| crystal | space group | case | functional | result |
|---|---|---|---|---|
| Zr5CN4 | R-3m | (10-11) surface, ending in half a plane of Zr over N, Zr, N, Zr and C | r²SCAN | out-of-plane displacement of outer zirconium atoms (positive away from the slab centre) -0.24 Å |
| orthorhombic Sr₂GeN₂ | Cmce, no. 64 | (001) surface, top layer Ge, then SrN | r²SCAN | out-of-plane displacement of outer germanium atoms (positive away from the slab centre) 0.01 Å |
| Y3CoAlS7 | P63 | (11-20) surface, ending in Y over YS | r²SCAN | out-of-plane displacement of outer yttrium atoms (positive away from the slab centre) -0.45 Å |
| Sc6O | P-31m | (2-1-11) surface, ending in 3 Sc over O | r²SCAN | out-of-plane displacement of outer scandium atoms (positive away from the slab centre) -0.11 Å |
| MnGaGe | P4/nmm | (100) surface, ending in MnGaGe over MnGaGe | r²SCAN | out-of-plane displacement of outer manganese atoms (positive away from the slab centre) 0.07 Å; out-of-plane displacement of outer gallium atoms (positive away from the slab centre) -0.09 Å; out-of-plane displacement of outer germanium atoms (positive away from the slab centre) -0.02 Å |
| monoclinic BaNpO₂(PO₄)·H₂O | P2₁/c, no. 14 | (110) surface, top layer OH (out of BaO₂PH), then H, H (out of NpO₃H), O, OH (out of O₂H), O (out of BaO), BaO (out of BaO₃H), NpO₃ (out of NpO₃H), Np, P, BaOP (out of BaO₂PH) and O | r²SCAN | out-of-plane displacement of outer oxygen atoms (positive away from the slab centre) -0.02 Å; out-of-plane displacement of outer hydrogen atoms (positive away from the slab centre) 0.70 Å |
| Cr2SiO4 | Fddd | (010) surface, ending in CrO2 over Si | r²SCAN+U | out-of-plane displacement of outer chromium atoms (positive away from the slab centre) -0.47 Å; out-of-plane displacement of outer oxygen atoms (positive away from the slab centre) -0.13 Å |
| CaLa5Te6 | C2/m | (131) surface, ending in CaLa5Te6 over CaLa5Te6 | r²SCAN+rVV10 | out-of-plane displacement of outer lanthanum atoms (positive away from the slab centre) -0.23 Å; out-of-plane displacement of outer calcium atoms (positive away from the slab centre) -0.14 Å |
| trigonal Bi₄In₂S₉ | P3̄c1, no. 165 | (011̄2) surface, top layer S, then 2 S | r²SCAN+rVV10 | out-of-plane displacement of outer sulfur atoms (positive away from the slab centre) -0.04 Å |
| Sc6Al2O | Fm-3m | (111) surface, ending in half a plane of O over Sc3Al | r²SCAN | out-of-plane displacement of outer oxygen atoms (positive away from the slab centre) -0.37 Å |
| orthorhombic Sc₅Ge₂Te₂ | Cmce, no. 64 | (110) surface, top layer half a plane of Sc, then Sc and Ge | r²SCAN | out-of-plane displacement of outer scandium atoms (positive away from the slab centre) -0.18 Å |
| Sc6SeS5 | C2/m | (131) surface, ending in Sc over Sc4SeS5 | r²SCAN | out-of-plane displacement of outer scandium atoms (positive away from the slab centre) -0.25 Å |
| columbite-type MgV₂O₆ | - | (110) surface, top layer O, then O and V | r²SCAN | out-of-plane displacement of outer oxygen atoms (positive away from the slab centre) -0.52 Å |
| tetragonal MgZn₂BeO₄ | I4̄2m, no. 121 | (102) surface, top layer O, then MgZn₂BeO₂ | r²SCAN | out-of-plane displacement of outer oxygen atoms (positive away from the slab centre) -0.04 Å |
| SrS3 | P-421m | (100) surface, ending in S over SrS | r²SCAN | out-of-plane displacement of outer sulfur atoms (positive away from the slab centre) 0.04 Å |
| orthorhombic BaTa₂O₆ | Pmma, no. 51 | (001) surface, top layer half a plane of O, then O | r²SCAN | out-of-plane displacement of outer oxygen atoms (positive away from the slab centre) 0.08 Å |
| hexagonal La₆NiGa₂ | P6̄2m, no. 189 | (101̄0) surface, top layer half a plane of La₂Ni, then La | r²SCAN | out-of-plane displacement of outer nickel atoms (positive away from the slab centre) -0.59 Å |
| AgCu3F9 | P21/m | (10-2) surface, ending in 2 F over 2 F and AgF | r²SCAN | out-of-plane displacement of outer fluorine atoms (positive away from the slab centre) -0.07 Å |
| hexagonal Zr₅AlSb₃ | P6₃/mcm, no. 193 | (101̄0) surface, top layer Sb, then Zr | r²SCAN | out-of-plane displacement of outer antimony atoms (positive away from the slab centre) 0.08 Å |
| orthorhombic NH₄LiSO₄ | Pna2₁, no. 33 | (110) surface, top layer O, then 2 H | r²SCAN | out-of-plane displacement of outer oxygen atoms (positive away from the slab centre) -0.27 Å |
| ScInGa2 | P4/mmm | (111) surface, ending in ScInGa2 over ScInGa2 | r²SCAN | out-of-plane displacement of outer scandium atoms (positive away from the slab centre) -0.12 Å; out-of-plane displacement of outer indium atoms (positive away from the slab centre) 0.42 Å; out-of-plane displacement of outer gallium atoms (positive away from the slab centre) 0.11 Å |
| beta-GaAlO₃ | - | (001) surface, top layer O, then Al | r²SCAN | out-of-plane displacement of outer oxygen atoms (positive away from the slab centre) -0.15 Å |
| monoclinic BaMoO₃(SeO₃) | P2₁/c, no. 14 | (011) surface, top layer O, then half a plane of O and O | r²SCAN | out-of-plane displacement of outer oxygen atoms (positive away from the slab centre) -0.08 Å |
| beta-TeO₂ | - | (100) surface, top layer half a plane of Te, then half a plane of O, half a plane of O, half a plane of O, half a plane of O, half a plane of Te and Te | r²SCAN+rVV10 | out-of-plane displacement of outer tellurium atoms (positive away from the slab centre) -0.46 Å |
| tetragonal Ag₂HgGeSe₄ | I4̄2m, no. 121 | (001) surface, top layer half a plane of Ag, then 2 Se | r²SCAN+rVV10 | out-of-plane displacement of outer silver atoms (positive away from the slab centre) -1.29 Å |
| monoclinic CsUVO₆ | P2₁/c, no. 14 | (001) surface, top layer O, then V | r²SCAN | out-of-plane displacement of outer oxygen atoms (positive away from the slab centre) -0.15 Å |
| monoclinic CuMg₂O₃ | C2/m, no. 12 | (201) surface, top layer O, then CuMg₂O | r²SCAN | out-of-plane displacement of outer oxygen atoms (positive away from the slab centre) 0.04 Å |
| monoclinic CaLa₂MoO₆ | P2₁/c, no. 14 | (101̄) surface, top layer O, then O and O | r²SCAN+U | out-of-plane displacement of outer oxygen atoms (positive away from the slab centre) -0.30 Å |
| Co2FeAl | Fm-3m | (111) surface, ending in half a plane of Fe over Co | r²SCAN | out-of-plane displacement of outer iron atoms (positive away from the slab centre) -0.18 Å |
| tetragonal YbMo₂Al₄ | I4/mmm, no. 139 | (100) surface, top layer 2 Al, then YbMo₂ | r²SCAN | out-of-plane displacement of outer aluminum atoms (positive away from the slab centre) -0.01 Å |
| BaZn(CO3)2 | R-3 | (01-12) surface, ending in O over C, O, O and BaZn | r²SCAN | out-of-plane displacement of outer oxygen atoms (positive away from the slab centre) -1.44 Å |
| cubic AmSb | Fm3̄m, no. 225 | (111) surface, top layer half a plane of Sb, then Am | r²SCAN+rVV10 | out-of-plane displacement of outer antimony atoms (positive away from the slab centre) -0.15 Å |